amorphous silicon oxycarbide with 9% C and no H (modelled as Si42C10O64), reaction Si-C + CH3OH → Si-OCH3 + H-C of one molecule with one Si-C bond, at one 2.05 Å bond picked for a low transition state, with the attacked Si bonded to 2 O and 2 C, and the leaving C to 4 Si at angles of 100°, 101° and 113° to the bond, in the product
functional: r2SCAN+rVV10
remark: the glass is a bond-switching model
Si–C distance for the scissile bond (attacked to departing atom): 3.32 Å
Si···O separation of the attacked centre and the guest molecule's O: 1.66 Å
r(O_mol···H_transferred): 3.91 Å
leaving C–transferred H separation: 1.10 Å